Cr3SnO8 (C2/m), at 6 GPa by PBEsol -> lattice parameter along the a axis 8.782 Å, cell parameter along the b axis 5.944 Å, c-axis length 4.489 Å, ρ 5.706 g cm⁻³, average nearest-neighbor distance ⟨dNN⟩ 1.885 Å, shortest bond length from Sn to its first coordination sphere 2.010 Å
Al2 La1 O6 Y1 (I-42m) by PBEsol -> lattice parameter along the a axis 5.258 Å, c-axis length 7.538 Å, ρ 6.021 g cm⁻³, average nearest-neighbor distance ⟨dNN⟩ 1.993 Å